## α2-Ti$_{3}$Al(20$\bar{2}$1)/cubic CdS(110) interface
r²SCAN+rVV10 with HSE06 band edges results
remark: this method failed a lab check: a barrier's change between two metals on one substrate
n-type barrier height: -0.19 eV
p-type barrier height: 2.30 eV

## GaAs–GaAs$_{0.5}$P$_{0.25}$Sb$_{0.25}$ heterointerface on GaAs(001)
HSE06 + spin-orbit coupling results
conduction band offset ΔE$_{c}$ (positive if lower in GaAs): 0.128 eV
valence band offset ΔE$_{v}$ (positive if lower in GaAs$_{0.5}$P$_{0.25}$Sb$_{0.25}$): -0.286 eV
theoretical energy gap of GaAs: 1.304 eV
theoretical energy gap of GaAs$_{0.5}$P$_{0.25}$Sb$_{0.25}$: 1.146 eV